First-principles data

formula & symmetry & system & method & bulk elastic modulus [GPa] \\
\hline
In4C3 & R-3m & - & PBEsol & 107 \\
Fe6ZrGe4Si2 & P6/mmm & - & PET-OMat-S (machine-learned potential) & 132 \\
AlSe2 & P1 & on the lattice of GaSe2 & r²SCAN & 22 \\
PdZrGe & P-6m2 & - & r²SCAN & 153 \\
Al5Ni2Mn & I4/mmm & - & MACE-MPA-0 (machine-learned potential) & 114 \\
K5HBr4 & R-3m & - & PET-MAD-S 1.6 (machine-learned potential) & 14 \\
Li2MgI4 & Cmmm & - & PET-MAD-S 1.6+D3(BJ) (machine-learned potential) & 20 \\
Y2CoPt3Si4 & P-4m2 & - & r²SCAN & 160 \\